First-principles data

[LAK] extra O atom at an interstitial site in a stack of monoclinic HfO2(001) between TiN(111) electrodes, in monoclinic HfO2, 7.2 Å from the outermost electrode plane at interface 1, 6.3×10¹³ cm⁻² (remark: one site in one model; the defect moves or rebonds away from this site): number of electrons the electrode gains from the defect, from Bader analysis = -0.39, net atomic charge of O from Bader analysis = -1.37 e